First-principles data

Within r2SCAN, an O atom (neighbours Zn at 1.91 Å (which has 3 O), Zn at 1.98 Å (4 O), Zn at 2.10 Å (4 O), In at 2.36 Å (5 O); 2.61 Å from the defect) at an O vacancy (charge 0; the missing O was bonded to 2 In and 2 Zn; nearest metals Zn at 1.8 Å, In at 2.2 Å, In at 2.2 Å, Zn at 2.4 Å and Zn at 3.1 Å) in In-Zn-O in the amorphous phase (In:Zn at. ratio 1:3) (remark: not checked against measurements; a learned potential made the glass; it may ionize in a larger cell; with the core hole its sign may differ) is found to have an initial-state chemical shift of the O 1s binding energy from its mean in the defect-free film of 0.71 eV and an O 1s binding energy shift without final-state effects, relative to the same atom in the absence of the defect of 0.52 eV. the gas-phase ion-pair formation e⁻ + Ni(OH)(dmap) → Ni(OH)⁻ + dmap⁺ (rearranged) + e⁻ (dmap: 1-dimethylamino-2-propoxo) was studied in ωB97M-V//ωB97X-D3(BJ) (remark: not checked against measurements; a ground state's spin is unsure), where its thermodynamic energy threshold E_thr at 0 K equals 7.76 eV. Within LAK on r²SCAN geometries, an O atom (bonded to 3 Ga; 2.96 Å from the defect) at interstitial H (charge -1; as a hydroxyl; nearest metals Ga at 2.3 Å, Ga at 2.5 Å, Ga at 2.7 Å, Ga at 2.8 Å and Ga at 3.0 Å) in Ga2O3 (amorphous) (remark: such values missed their lab check; a learned potential made the glass; metals trap two of the electrons; includes a lasting rearrangement of the glass) is found to have a ¹⁷O quadrupole coupling constant (C_Q) of 5.06 MHz. Ge on Al's site next to Ti on Al's site in wurtzite AlN in P63mc (charge -1, spin 1/2, about Cs symmetry, nucleus: Al with 4 N at 1.86 to 1.90 Å, 3.32 Å from the atom with the most spin, mean of 2 alike) was studied in HSE06, where its e²qQ/h of ²⁷Al equals -2.65 MHz, its η_Q equals 0.41, its net spin within the atom's Voronoi cell equals 0.005 electrons, its PAW-sphere s spin population of the atom equals 0.002 electrons and its site-projected net spin of p character (PAW sphere) equals 0.002 electrons. Within LC-ωPBE-D3(BJ)/SMD//B3LYP-D4, Si–H bond scission by HF(aq) in the SiH(SiH3)F–H cluster model of Si (3 further explicit waters, etchant at 1 mol/L, associative path) (remark: this method missed its lab check; in ωB97M-V/SMD it lies below a neighboring minimum, so is no barrier from that side) is found to have a ΔG‡(TS1) vs. separated reactants (Si–F formation + H transfer, 25 °C) of 27.4 kJ/mol. Sr-Zr co-doped wurtzite GaN with 8.33% Sr and 8.33% Zr on the cation sites (stress-free, one quasi-random Ga40Sr4Zr4N48 cell, single domain) was studied in r2SCAN (remark: not checked against measurements), where its C11 equals 282 GPa, its C12 equals 126 GPa, its C13 equals 101 GPa, its C33 equals 291 GPa and its C44 equals 76 GPa. Within ωB97M-V//r²SCAN+rVV10, the etch reaction SnF4(s) + C2H6(g) → SnF3(C2H5)(g) + HF(g) of bulk SnF4 in I4/mmm (remark: only r2SCAN+rVV10 has a lab check's verdict) is found to have an overall ΔE per removed atom of 2.18 eV. Within r2SCAN, a Zn atom (bonded to 4 O and 1 H; to 5 O without the defect; 2.17 Å from the defect) at an O vacancy holding one H (charge -1; as H on metal; the missing O was bonded to 1 In and 2 Zn; nearest metals Zn at 1.2 Å, In at 1.8 Å, Zn at 2.0 Å, Zn at 3.2 Å and Zn at 3.3 Å) in amorphous mixed oxide of indium, gallium and zinc in the atomic proportions 2:1:3 (remark: not checked against measurements; a learned potential made the glass; it may ionize in a larger cell; metals trap two of the electrons, and in HSE06 such forms are almost never as stable as charge +1; without the cell's charged background, about 0.2 eV higher per unit of positive charge; with the core hole its sign may differ) is found to have an initial-state chemical shift of the Zn 1s binding energy from its mean in the defect-free film of -0.20 eV and a Zn 1s binding energy shift without final-state effects, relative to the same atom in the absence of the defect of 0.03 eV. Within r2SCAN, a substitutional N impurity at the As site adjacent to a vacant As site (N_As–Va_As) in ZB GaAs (charge +3, atom: As with 4 Ga at 2.45 to 2.51 Å, 3.9 Å from the defect) is found to have an As Bader charge q (ground state) of -0.66 e and a Bader charge difference Δq of As (defective minus pristine crystal) of 0.01 e. PF3 on the Si-terminated PtSi(011) surface (axes b < a < c) with a precoverage of 10.1 Si per nm² (1.58 nm² cell) was studied in RPBE//rev-vdW-DF2 (remark: the same calculation in rev-vdW-DF2 missed its lab check on clean surfaces), where its surface binding energy of the adsorbate, E_b (negative if bound) equals 0.15 eV. Interstitial C adjacent to a vacant Al site (C_i–Va_Al) in Al3Zr in No. 139 (vacancy on the 4e Al site, in a hole beside the vacant site, D023 structure) was studied in r2SCAN, where its relaxation volume V_rel calculated with a supercell of 200 lattice sites equals 5.9 Å3, its minimum interatomic distance between the defect atom and Al equals 2.02 angstrom, its distance from the C defect atom to the center of the vacant site equals 2.03 angstrom and its QTAIM charge of the C defect atom equals -2.75 e. inward diffusion of P at the Si-terminated tetragonal MoSi2(112) surface (1.2 P atoms/nm², from its most stable site on the surface to that up to 2.15 Å deep) was studied in r²SCAN+rVV10 on rescaled rev-vdW-DF2 geometries (remark: not checked against measurements; the saddle leads to a state with a displaced host atom), where its overall electronic energy barrier (w/o ZPVE) equals 4.91 eV.